SrSbBiO<sub>6</sub> (space group P312) by optPBE-vdW (remark: without LO-TO splitting) → top zone-centre optical mode 601 cm-1
Zn5Cu4 (space group I4/mmm) by DFT (r2SCAN) → atomic volume 12.6 Å^3/atom
InGaBAlP4 (space group Pm), -3.6% uniaxial strain along [001], other dimensions held by DFT (LDA) → ΔE vs. the undeformed cell 15.13 meV per atom, uniaxial stress (tension positive) -7.348 GPa
BaZrAu<sub>2</sub>Ga<sub>2</sub> (space group Amm2) by r²SCAN+SOC → electronic DOS in a window of about ±0.4 eV centered on the Fermi energy 0.370 states/eV per atom